Computed values

r²SCAN+SOC gives a sheet of BiTeI (P3m1) (2 layers) (remark: doubtful) a CBM depth below vacuum of 5.6 eV.

PBEsol gives a (1 0 0) slab of rutile SnO<sub>2</sub> (P4<sub>2</sub>/mnm) (t<sub>film</sub> = 4.8 Å) a CBM depth below vacuum of 6.2 eV. In the lab, SnO2 (P42/mnm) shows an electron affinity of 4.8 eV.

HSEsol predicts that a (11-20) slab of trigonal AlCu<sub>2</sub>InO<sub>4</sub> (aluminum copper indium oxide) (P-3m1) (t<sub>film</sub> = 7.8 Å) has a CBM depth below vacuum of 3.9 eV.

PBEsol predicts that the (11-20) surface of Cd3ZnS2Se2 (R3m) (8.2 Å film) has a CBM depth below vacuum of 4.2 eV.